Computed values

With r²SCAN, we obtain for the (0001) surface plane of Li2AcCu9 intermetallic (space group R-3m) (slab: large) a S adsorption energy (r2SCAN) of -2.43 eV.
Calculations on the (001) surface of Li3Cu2O4 (space group C2/m) (slab: large) with r²SCAN yield a S adsorption energy (r2SCAN) of 1.27 eV.